{"compound": "non-crystalline Ga-Zn oxide of metal composition Ga:Zn = 1:2", "system": "O atom (bonded to 1 Ga and 3 Zn at 1.83 to 2.13 Å), sample 2, generated by quenching, no defect introduced", "method": "DFT-r2SCAN", "remark": "such values missed their lab check; a learned potential made the glass", "¹⁷O quadrupole coupling C_Q (eQV_zz/h) [MHz]": 3.74, "EFG tensor asymmetry": 0.37}